First-principles data

Within hybrid DFT (HSE06), interstitial O near a-SiO2 on a-InGaZnO4, model 2 (distance to interface 2 = 5.2 Å, in a-InGaZnO4, CN(O) = 1 at q = +2, CN(Si) = 1 and CN(Zn) = 2 at q = -2) (remark: one site in one model; the defect moves or rebonds away from this site; its depth differs with its charge; this method missed its lab check) is found to have an E(+1/0) − E_V, with E_V of amorphous InGaZnO4 of 1.15 eV, a (+1/0) charge transition level below the CBM of amorphous InGaZnO4 of 1.47 eV, an E(+1/0) − E_V, with E_V of amorphous SiO2 of 1.89 eV, a (+1/0) charge transition level below the CBM of amorphous SiO2 of 5.58 eV, an E(0/-2) − E_V, with E_V of amorphous InGaZnO4 of 1.59 eV and a (0/-2) charge transition level below the CBM of amorphous InGaZnO4 of 1.03 eV.